formula & system & theory & remark & quadrupole coupling C_Q of ¹⁷O [MHz] \\
\hline
low-density a-InGaZnO4 (ρ = 5.24 g/cm³) & O atom (bonded to 2 Ga and 1 Zn at 1.83 to 1.94 Å), pristine, quenched model 6 & r2SCAN with semicore states & such values missed their lab check; a learned potential made the glass & 5.36 \\